First-principles data

indium zinc oxide (amorphous, 1 In per 1 Zn), O atom (of a hydroxyl; neighbours In at 2.24 Å (which has 5 O), In at 2.31 Å (5 O), In at 2.52 Å (6 O); H at 0.971 Å; 0.97 Å from the defect) at interstitial H (charge -1; as a hydroxyl; nearest metals In at 2.7 Å, In at 2.7 Å, In at 2.9 Å, In at 3.1 Å and Zn at 3.1 Å) | r2SCAN ΔSCF (remark: a learned potential made the glass; it may ionize in a larger cell; metals trap two of the electrons, and in HSE06 such forms are almost never as stable as charge +1; includes a lasting rearrangement of the glass; without the cell's charged background, about 0.2 eV higher per unit of positive charge) | core-level O 1s binding-energy shift (relative to its element's mean in the defect-free film) 1.39 eV
amorphous SiO2 with 2.1 OSiMe3 and 2.1 OH per nm², O atom (in O4Ru; bonded to Ru; one of 2 alike) of reacted RuO4 (turned into CH3O4Ru (with CH3 from the slab, on Si)), adsorbate coverage of 0.69 per nm² | r2SCAN ΔSCF on r2SCAN+rVV10 geometries (remark: not checked against measurements; one small patch, and a learned potential made the glass; the surface is metastable, as it has a lower form; other products may be lower) | core-level O 1s binding-energy shift (relative to O bonded to Ru in gaseous RuO4) -2.81 eV | initial-state part of the O 1s shift (relative to O bonded to Ru in gaseous RuO4) -1.49 eV | final-state (screening) part of the O 1s shift (relative to O bonded to Ru in gaseous RuO4) -1.32 eV
low-density amorphous InGaZnO4 (5.53 g/cm³), O atom (neighbours Ga at 1.85 Å (which has 4 O), Ga at 1.87 Å (4 O), Zn at 1.96 Å (4 O)), pristine, quenched model 4 | HSE06 ΔSCF on r2SCAN geometries (remark: not checked against measurements; a learned potential made the glass) | core-level O 1s binding-energy shift (relative to its element's mean in the defect-free film) 0.65 eV
(-111) face of monoclinic-phase HfO2 hydroxylated to 2.3 terminal and 2.3 bridging OH nm⁻² with 2.3 coadsorbed H2O nm⁻², O atom (in CHO2; bonded to C, and to Hf of the surface) of reacted HCOOH (split into CHO2 (on Hf) and H (on O)), adsorbate coverage of 0.76 per nm² | PBEsol ΔSCF on r2SCAN+rVV10 geometries (remark: not checked against measurements; other products may be lower) | core-level O 1s binding-energy shift (relative to O bonded to C in gaseous HCOOH) -1.96 eV